Calculated properties

r2SCAN+rVV10 run on (CO2)2(SO3) (space group P21), (010) surface finished: γ_surf = 0.14 J m-2
r2SCAN+rVV10 run on BiAlS3 (space group Pm), (001) surface finished: γ_surf = 0.14 J m-2